With PBEsol, we obtain for Ni2AuIn (P4/mmm) (cell parameters taken from Pd2AuIn) an electronic density of states near the Fermi level (within about 0.2 eV) of 0.436 states/eV per atom and a max. atomic spin moment ms of 0.000 μB.

With SCAN, we obtain for La2InCuSi2 (P-6m2) an electronic density of states near the Fermi level (within about 0.2 eV) of 0.552 states/eV per atom.

Calculations on RuPtAl2 (P4/mmm) with vdW-DF-cx yield an electronic density of states near the Fermi level (within about 0.2 eV) of 0.174 states/eV per atom and a ⟨vF⟩ of 7.430 10⁵ m/s.

Calculations on HfTaMo4 (Cmmm) with r2SCAN yield an electronic density of states near the Fermi level (within about 0.2 eV) of 0.498 states/eV per atom, an orientationally averaged unscreened plasma frequency of 6.327 eV and an orientation-averaged ρλ product of 9.155 10⁻¹⁶ Ω m².

With BEEF-vdW, we obtain for MgSc2CSb (P4/mmm) an electronic density of states near the Fermi level (within about 0.2 eV) of 0.411 states/eV per atom.

Calculations on Au6In (P4/mmm) (cell parameters taken from Au6Ag) with r²SCAN+rVV10 yield an electronic density of states near the Fermi level (within about 0.2 eV) of 0.300 states/eV per atom.

Calculations on MgPt2Cd (I4/mmm) with HSE06 yield an electronic density of states near the Fermi level (within about 0.2 eV) of 0.198 states/eV per atom, a ⟨vF⟩ of 12.48 10⁵ m/s, a VRH shear modulus G of 60.62 GPa, an aggregate Young's modulus Y (VRH) of 159.5 GPa, a single-crystal elastic constant C11 of 204.0 GPa and a single-crystal elastic constant C12 of 100.9 GPa.

Calculations on Sn2PbSi (P-6m2) with mBEEF yield an electronic density of states near the Fermi level (within about 0.2 eV) of 0.164 states/eV per atom.